Computed values

formula, symmetry, functional, remark, result
PbGe2S2Se, "Cmc21, #36", hybrid DFT (HSE06), -, calculated smallest direct gap 1.720 eV
SnMoW2C4, "P3m1, #156", r²SCAN-L, -, formation energy 0.47 eV per atom
GeTe2 (germanium ditelluride), "Pbcn, #60", hybrid DFT (HSE06), -, highest zone-centre vibration of the computed cell 173.6 cm⁻¹
FeMnNb, "Imma, #74", DFT (PBEsol), -, lowest optical phonon at the zone centre (negative if imaginary) 84.92 cm⁻¹
AlGaP2, "Pmn21, #31", DFT (r2SCAN), -, density 3.225 g/cm³; mean distance to the nearest neighbour 2.364 Å; lattice constant a 3.855 Å; lattice constant b 6.677 Å; lattice constant c 6.348 Å; mean distance from the P site to its 4 nearest neighbours 2.367 Å
AlGaSeS, "P3m1, #156", r²SCAN+rVV10, -, electron effective mass 0.52 electron masses
Ga2Se2S3, "C2/m, #12", MACE-MPA-0+D3(BJ) (machine-learned potential), doubtful: the cell and its end members may not have kept one structure, energy of mixing from Ga2Se5 and Ga2S5 in the C2/m structure 0.319 meV/atom
B2 AlPd, "Pm-3m, #221", r²SCAN+rVV10, -, density of states within about 0.4 eV of the Fermi level 0.292 states/eV per atom